First-principles data

HSE06 band edges on the r²SCAN+rVV10 line-up predicts that an orthorhombic (Pca2_1) Hf0.5Zr0.5O2(001) ferroelectric capacitor with W(110) electrodes at zero bias (8 cation planes thick, ordered alloy, bcc W strained to fit the film, abrupt single-domain model, polarization counted from cubic fluorite, with Sr in place of all the outermost cations and 1 O removed for each outermost cation at its top interface, polarized toward the top interface) (remark: this method missed its lab check; the film became distorted at an interface) has an electron barrier height for polarization directed away from the interface of 2.32 eV, an n-type Schottky barrier with polarisation pointing towards the interface of 2.97 eV, a hole injection barrier at the electrode from which the polarization points away of 3.49 eV and a φBp at the interface where P points from the film into the electrode of 2.84 eV.
RPBE on rescaled r²SCAN geometries predicts that a free-standing 0.83 nm thick (10-10) film of Al3Ir (P63/mmc) (7 atomic layers, both faces Al-terminated, 300 K, current along [1-210]) (remark: not checked against measurements) has a ballistic conductance per unit width at E − EF = -0.2 eV of 4.58 G₀/nm, a ballistic conductance per unit width at E − EF = -0.1 eV of 4.08 G₀/nm, a ballistic conductance per unit width at E − EF = +0.1 eV of 3.30 G₀/nm and a ballistic conductance per unit width at E − EF = +0.2 eV of 4.57 G₀/nm.
r²SCAN+rVV10//rev-vdW-DF2 gives the reaction TiCpCl3* → Ti(cyclo[CCHCHCHCH])Cl3* + H* on Al-terminated Al3Ti(110) precovered with 8.6 Cl per nm² (1.4 nm² cell) (remark: the same calculation in rev-vdW-DF2 missed its lab check on clean surfaces' barriers; the surface itself rearranges; the layer rearranges into a higher form than its reference, and a lower one may exist; may include a further rebuilding of the surface; the layer is metastable) an apparent activation barrier, referenced to the gas-phase reactant of 1.54 eV.
PBEsol on rescaled r²SCAN geometries gives S at an interstitial site (S(i)) in hexagonal Ru (P6_3/mmc, #194) (most stable site, S next to 6 Ru, S taken from S2 gas) (remark: not checked against measurements; the small cell strains the interstitial, raising its energy) an energy of solution ΔE_sol (ZPE not included) of 3.13 eV and an E_sol incl. r2SCAN ZPE of 3.20 eV.